Computed values

With PBE+U, we obtain for Sr2GdRuO6 (P21/c) a largest on-site spin moment of 6.840 μB.